formula & space group & theory & calculated smallest direct gap [eV] \\
\hline
Rb$_{4}$ZnPAs & R3m & HSE06@PBE & 1.424 \\